DFT results

r2SCAN predicts that V_{Ti}[0] (site 1 of 2) in titanium niobium molybdenum carbide Ti6NbMoC4 [R3m] (supercell size: 24 atoms) has a density of states within about 0.4 eV of the Fermi level of 0.602 states/eV per atom.

HSE06 predicts that C_{i}[0] in intermetallic Zr2NiAu3Al2 [P3m1] (vs. pure elements, 32 atoms/cell) (remark: doubtful: it includes the strain energy of another functional's geometry) has a defect formation energy of 0.6 eV.

HSE06 predicts that O_{F} (site 1 of 6) in magnesium scandium silver fluoride MgScAg2F7 [Imm2] (1 of 28 replaced) has a lattice constant a of 7.515 Å, a lattice constant b of 10.59 Å, a lattice constant c of 7.843 Å, a mean distance from the doped site to its 2 nearest neighbours of 2.089 Å and a change in volume per atom of 0.174 %.

rSCAN gives AlGe19Si4 [P1] a computed widest gap near the Fermi level of 0.332 eV and a computed gap between filled and empty levels of 0.000 eV.